Computed values

When Ir2Cu3Al3 (No. 156) is calculated with DFT (r2SCAN), the cell length a is 4.161 Å and the c-axis length is 7.620 Å.
We ran hybrid DFT (HSE06) on RuPSe (010) (No. 14) (film 5.9 angstroms in thickness) and found that its VBM depth below vacuum is 5.20 eV.
When CrRh (110) (No. 123) (film 7.4 angstroms in thickness) is calculated with hybrid DFT (HSE06), the electronic density of states near the Fermi level (within about 0.2 eV) is 0.552 states/eV per atom, the spin polarisation near the Fermi level is 59.86 % and the maximum site-projected spin moment is 3.890 μ_B.
When In replacing Ga (InGa) in Ga2Al (No. 123) (1/36 substitution) is calculated with DFT (LDA), the electronic density of states near the Fermi level (within about 0.4 eV) is 0.382 states/eV per atom.